Within LDA, intermetallic MnFe₂Co (space group P2/m, monoclinic) (-1% (001) biaxial strain) is found to have a calculated band gap of 0.00 eV.